Co2Ga2Se5 (space group P-3m1) / r²SCAN+rVV10 / incompressibility 46 GPa
Na$_{2}$BrI (space group #123) / vdW-DF3-opt2 / incompressibility 20 GPa
Y$_{4}$Ge$_{2}$SeS (space group #160) / SevenNet-0 (machine-learned potential) / incompressibility 69 GPa
Al$_{4}$AuCuZr$_{6}$ (space group #139) / DFT (PBEsol) / incompressibility 117 GPa
Li$_{3}$PO$_{4}$ (space group #121) / DFT (PBEsol) / incompressibility 78 GPa
Rb$_{2}$GeBr$_{2}$I$_{2}$ (space group #139) / DFT (PBEsol) / incompressibility 16 GPa
LaMg$_{6}$Ca (space group #187) / MACE-MPA-0 (machine-learned potential) / incompressibility 29 GPa
PdCr$_{3}$ (space group #223), lattice parameters set to V$_{3}$Pd values / r2SCAN meta-GGA / incompressibility 152 GPa